Calculated properties

## tetragonal Nb₃Mo₂Rh (P4/mmm)
r2SCAN results
formation energy: -0.2 eV/atom

## rock-salt GdBi
r2SCAN+rVV10 results
elastic constant (C11): 146 GPa
elastic constant (C12): 14.6 GPa
elastic constant (C44): 23.1 GPa